DFT results

Compound; Space group; Method; Colour CIELAB (L*); Colour CIELAB (a*); Colour CIELAB (b*); Colour CIELAB (C*)
Ca5Mg2Zn; No. 55; r²SCAN; 87; 1; 7; 7
SrMg2ZnIn4; R-3m; r²SCAN; 90; -1; 0.00; 1
CrMnRuSn; F-43m; r²SCAN; 73; 2; 4; 4
GaAl11; No. 191; r²SCAN; 98; 0.00; 0.00; 0.00
Y6Ga2Al; No. 71; r²SCAN; 77; 1; 4; 4
Rh3Se8; No. 148; r²SCAN; 74; -4; 1; 4
MgSn3; Pm-3m; r²SCAN; 92; 4; 1; 4
La5Pb3P; No. 193; r²SCAN; 74; -1; 5; 5